Task: estimate the GGA-PBEsol result for W2MoSi3Ge3 [C2] (remark: doubtful: it includes the strain energy of another functional's geometry).
Answer: energy of mixing from W2MoSi6 and W2MoGe6 in the C222 structure 29.04 meV/atom

Q: What does PBE0 give for W2MoSiGe5 [C2] (remark: doubtful: it includes the strain energy of another functional's geometry)?
A: The energy of mixing from W2MoSi6 and W2MoGe6 in the C222 structure is 17.03 meV/atom.